Calculated properties

HSE06 hybrid DFT predicts that the Al(Si)–S(O) center in alpha-quartz silica (charge 0, spin 1/2, about C1 symmetry, nucleus: O with 2 Si at 1.62 Å, 3.11 Å from the atom with the most spin) has a p-orbital spin population in the atom's PAW sphere of 0.014 electrons. r2SCAN meta-GGA predicts that V(Zr) migration in ZrC (zirconium carbide) in Fm-3m (self-diffusion) has a relaxation volume in the lowest-energy state of 2.4 Å3 and a V_rel (saddle point) of 6.6 Å3. PBEsol + Landauer transport predicts that S at the symmetric Σ9 (114)[1-10] tilt GB in W (bcc) (at interstitial sites, 4.69 atoms nm⁻² of solute) (remark: the same calculation in r2SCAN missed its lab check on pure metals' clean boundaries; the solute changed the boundary's structure; may not be converged) has a solute-induced increase in specific grain boundary resistance of 0.52 fΩ m², a RA of 1.75 fΩ m², a mean electron reflection probability of 62.4 % and a ballistic Landauer conductance per unit area of 0.3570 ×10¹⁵ S/m². DD-PBE0 on HSE06 geometries predicts that B on N's site in BN in F-43m (charge -1, spin 1/2, about C3v symmetry, nucleus: N with 4 B at 1.56 Å, 5.18 Å from the atom with the most spin, mean of 3 alike) has an isotropic ¹⁴N hfcc of 1.08 MHz, a ¹⁴N anisotropic hyperfine constant b (A∥ = a + 2b) of 0.28 MHz, an e²Qq/h (¹⁴N) of -0.04 MHz and a spin density integrated over the atom's Voronoi cell of 0.004 electrons. transition-state theory with Eckart tunneling on ωB97M-V//ωB97X-D3(BJ) predicts that the gas-phase addition Mo((CH3)3CN)2(N(CH3)2)2 + SiH4 → Mo((CH3)3CNH)((CH3)3CN)(N(CH3)2)2(SiH3) (remark: not checked against measurements; may be far slower at low pressure) has a base-10 logarithm of the high-pressure-limit probability of reaction per collision at 100 °C of -29.5, a base-10 logarithm of the high-pressure-limit probability of reaction per collision at 200 °C of -24.2, a base-10 logarithm of the high-pressure-limit probability of reaction per collision at 300 °C of -20.7 and a base-10 logarithm of the high-pressure-limit probability of reaction per collision at 400 °C of -18.2. r²SCAN + T-matrix and Boltzmann transport predicts that Cr(In) in cubic indium phosphide in F-43m (uncharged, 3 unpaired e⁻) (remark: this method missed its lab check; leaves out scattering by the defect's spin or reorientation; rough, as its electronic state depends on the k-points) has a lattice thermal conductivity at 300 K for a defect concentration of 1 × 10¹⁷ cm⁻³ of 63.3 W/(m·K), a lattice thermal conductivity at 300 K for a defect concentration of 1 × 10¹⁸ cm⁻³ of 57.0 W/(m·K), a phonon contribution to the thermal conductivity at 300 K with 1 × 10¹⁹ defects per cm³ of 35.6 W/(m·K) and a κL at 300 K with 1 × 10²⁰ defects/cm³ of 12.1 W/(m·K). HSE06 on r²SCAN geometries gives an H atom (neighbours Ga at 1.71 Å (which has 3 O), Ga at 1.80 Å (3 O); nearest O at 2.77 and 2.83 Å) at an O vacancy holding two H (charge +2; as one H on metal and a hydroxyl; the missing O was bonded to 2 Ga and 1 Zn; nearest metals Ga at 1.9 Å, Ga at 1.9 Å, Ga at 3.5 Å, Zn at 3.8 Å and Ga at 3.8 Å) in amorphous gallium zinc oxide with an atomic Ga:Zn ratio of 1:1 (remark: such values missed their lab check, which had only other elements; a learned potential made the glass; includes a lasting rearrangement of the glass) a ²H quadrupole coupling constant C_Q of 0.069 MHz and a η (EFG) of 0.25. r2SCAN meta-GGA gives a Ga atom (bonded to 4 O; 3.52 Å from the defect) at interstitial H (charge -1; as a hydroxyl; nearest metals Ga at 2.4 Å, Ga at 2.6 Å, Ga at 2.6 Å, Ga at 2.7 Å and Ga at 2.8 Å) in amorphous Ga2O3 (a-Ga2O3) (remark: such values missed their lab check; a learned potential made the glass; metals trap two of the electrons; includes a lasting rearrangement of the glass) a ⁷¹Ga quadrupolar coupling constant C_Q of -17.8 MHz and a η (EFG) of 0.10. LC-ωPBE-D3(BJ)/SMD//B3LYP-D4 predicts that Si–F bond scission via acid hydrolysis with H3O⁺(aq) in the post-halogen-etch silicon model cluster Si(SiH3)3–F (4 additional explicit water molecules, 1 M etchant, associative mechanism) (remark: this method missed its lab check; the change with temperature is unreliable; rough, as its top isn't a saddle; probably too high, as the hydronium must stay beside the bond) has a decadic logarithm of the Eyring–Polanyi rate per bond in s⁻¹ at 80 °C with etchant at 1 mol dm⁻³ of 1.2 and a decadic logarithm of the Eyring–Polanyi rate per bond in s⁻¹ at 160 °C with etchant at 1 mol dm⁻³ of 1.9. r²SCAN-D4//ωB97X-D3(BJ) (ωB97X-V for some structures) predicts that the gas-phase ligand exchange ReCl5 + Zn(C2H5)2 → Re(C2H5)Cl4 + Zn(C2H5)Cl (remark: not checked against measurements; strong spin-orbit coupling is left out) has an enthalpic barrier at 298 K from infinitely separated reactants along the triplet reaction path of -23.7 kJ mol⁻¹. GGA-PBEsol predicts that a (001)-stacked superlattice of perovskite-structured SrTiO3 and SrZrO3 (1 then 3 cation planes, unstressed, s.g. Pc, a ≤ b in pseudocubic axes) (remark: not checked against measurements) has a unit cell parameter a of 4.060 Å, a lattice constant b of 4.060 Å, a cell parameter along the c axis of 4.030 Å, a volume per f.u. of 66.43 Å3, an average M–X–M angle between connected octahedra of 157.7 ° and a maximum absolute deviation of the lattice angles α, β, γ from 90° of 0.2 °. PBEsol on rescaled r²SCAN geometries gives the bound O–vacancy pair, with the vacancy on the Al site, in Ti2AlN in P63/mmc (remark: not checked against measurements) a log₁₀(N_vac/N_host) for a trapped O fraction of 0.5 at T = 100 °C of -10.0, a log₁₀(N_vac/N_host) for a trapped O fraction of 0.5 at T = 400 °C of -5.9 and a log₁₀(N_vac/N_host) for a trapped O fraction of 0.5 at T = 800 °C of -4.1. r²SCAN with semicore states predicts that an O atom (bonded to 2 In and 2 Zn at 1.94 to 2.31 Å) in amorphous indium zinc oxide with an atomic In:Zn ratio of 1:1 (quenched sample no. 6, free of defects) (remark: such values missed their lab check; a learned potential made the glass) has a ¹⁷O NMR quadrupolar coupling parameter C_Q of 3.35 MHz. r²SCAN+rVV10 on r²SCAN geometries gives the recoil ejection of Mo from the surface of initially clean Mo(110) surface with F at a coverage of 1.2 × 10¹⁴ cm⁻² (outward normal recoil of Mo (10 Mo-Mo, 1 Mo-F surface bonds, depth 1.48 Å below the top atom), cell area 0.84 nm², 0 K) (remark: the same calculation in r2SCAN missed its lab check on differences between elements' cohesive energies) an E_removal (neutral Mo to infinite separation, unrelaxed) of 7.41 eV. ωB97M-V/SMD//B3LYP-D4 with no outer waters gives [Mg(C2O4)(OH)(H2O)3]⁻ dissolved in water (octahedral, singlet, ligand bound by 2 carboxyl O; ligand, in any protonation state: oxalate) a Mg partial atomic charge (IAO) of 1.65 e, an intrinsic atomic orbital charge on the oxalate ligand of -1.87 e, a mean net charge per inner-sphere water molecule in the intrinsic atomic orbital basis of 0.02 e, an IAO partial charge of the OH ligand of -0.84 e and an IAO charge on the most positive H of 0.430 e. ωB97X-D3(BJ) predicts that the reactant complex of the gas-phase oxidative addition Ir(C2H4)Cp + HBr → IrH(C2H4)CpBr (singlet state) has a relative entropy at 298 K and 1 bar (vs. separated reactants) of -141.3 J/(mol K) and a net Hirshfeld charge on the first reactant moiety of -0.21 e. DD-PBE0 on HSE06 geometries gives Cd on Ge's site in rutile GeO2 in P42/mnm (charge -1, spin 1/2, about D2h symmetry, nucleus: Cd with 6 O at 2.07 to 2.11 Å, part of the defect and with the most spin) a spin density integrated over the atom's Voronoi cell of 0.194 electrons. HSE06 hybrid DFT predicts that a Ge atom (bonded to 4 Si at 2.41 to 2.62 Å; 3.5 Å from the defect's centre; 6.4 Å into the Si0.75Ge0.25 from the other interface) at a Ge vacancy (charge -2; 7.6 Å into the Si0.75Ge0.25 from the interface) in a stack of pseudomorphic Si0.75Ge0.25 on Si(001) (remark: one small model of the interface) has a Ge IAO charge (ground state) of -0.17 e. r²SCAN ΔSCF predicts that an O atom (of a hydroxyl; neighbours Ga at 1.89 Å (which has 4 O), Zn at 2.03 Å (4 O), Zn at 2.13 Å (5 O); H at 1.018 Å; 1.02 Å from the defect) at interstitial H (charge +1; as a hydroxyl; nearest metals Ga at 2.2 Å, Zn at 2.4 Å, Zn at 2.4 Å, Zn at 2.5 Å and In at 2.7 Å) in a-InGaZnO4 obtained at a quenching rate of 3 K ps⁻¹ (remark: a learned potential made the glass; without the cell's charged background, about 0.2 eV higher per unit of positive charge) has a ΔBE(O 1s) relative to the O mean in the defect-free film of 1.03 eV. rev-vdW-DF2 gives dissociation of adsorbed CH3CH2CH2C into CH3CH2CHC* and H* on Al-terminated Ni2Al3(10-11) a transition-state C–H bond length for the bond being broken of 1.94 Å, an imaginary frequency of the transition state (magnitude, rigid slab) of 430 1/cm, a transition-state net Bader charge of the adsorbate of -2.46 e and a ZPVE correction to the forward barrier height of -0.18 eV. DD-r²SCAN gives the Cu(Ga)–H(i) center in zinc-blende gallium arsenide (total magnetic moment 1 μB for q = 0 and 0 μB for q = -1) an E(0/1-) - E_VBM of 0.25 eV and an E_CBM - E(0/1-) of 1.09 eV. r2SCAN meta-GGA predicts that vacancy-mediated Mn diffusion in TaB2 (tantalum diboride) in P6/mmm (substituting for Ta, as a complex with a vacant Ta site) (remark: this method missed its lab check; the ideal crystal is unstable in this method; an upper bound) has a Q at fixed vacancy concentration of 5.45 eV. PBEsol ΔSCF on r²SCAN geometries predicts that the V(Ga)–H(i) center in zinc-blende gallium phosphide (charge -2, atom: Ga with 4 P at 2.31 to 2.39 Å, 3.8 Å from the defect) (remark: such values missed their lab check, which had only other elements; one k-point can split like atoms by about 0.3 eV) has a Ga 2p core-level shift relative to the perfect crystal of -0.72 eV. GGA-PBEsol predicts that Janus monolayer SnGeTe2 of SnS type with Ge–Te in the top sublayer and Sn–Te in the bottom sublayer (polar distortion along zigzag, clamped to the polar-phase lattice constants) (remark: not checked against measurements) has a total energy minus that of the polar form of 13.70 meV per 4-atom cell.